DFT results

Within r2SCAN+D3(BJ), W2ReS5Te in Cm is found to have an average nearest-neighbor distance at the 6-coordinate Re site of 2.440 Å.